Computed values

[r²SCAN] B4Si4Ge4AsP3 (space group P-4): mean electron mass = 0.30 m_e
[GGA-PBEsol] InCuSnS3 (space group #40): mean electron mass = 0.32 m_e
[WC] BeCdSe2 (space group #31): mean electron mass = 0.14 m_e
[mTASK] NaSr2O6At (space group Fm-3m): mean electron mass = 0.63 m_e
[optPBE-vdW] Sr4Ca4Si3Ge (space group I4mm): mean electron mass = 0.37 m_e
[GGA-PBEsol] Pb5S2SeTe2 (space group #12) (remark: doubtful): mean electron mass = 0.12 m_e
[GGA-PBEsol] Ba2CN2BrI (space group P1) (remark: doubtful: it relaxed to a cell whose proportions differ from the given one's by over 8%): mean electron mass = 0.44 m_e
[HSE] Cs2AgAuCl6 (space group #139) (remark: doubtful: two programs disagree under PBEsol): mean electron mass = 0.78 m_e
[r2SCAN+D4] LaH2Cl (space group #166), nanosheet, layer count 3: mean electron mass = 1.72 m_e
[mTASK] CrPS3Te (space group #12), nanosheet, layer count 2: mean electron mass = 1.22 m_e
[TASK] Rb6BiAsS8 (space group #215): mean electron mass = 1.90 m_e
[revTPSS] NaSrAs (space group #216): mean electron mass = 0.18 m_e